Calculated properties

Within r2SCAN+rVV10, Ba<sub>2</sub>CdSe<sub>3</sub> in Pnma, #62 is found to have an E<sub>b</sub> (lowest exciton, electronic + ionic screening) of 0.0316 eV, a radius of the lowest-energy exciton including ionic screening of 19.4 Å, a phonon energy ħω below which 90% of the lattice screening arises of 25 meV, a relative decrease in lowest-exciton binding energy from ionic screening of 60 % and a ratio of direct exciton binding energy to highest polar phonon energy of 1.26.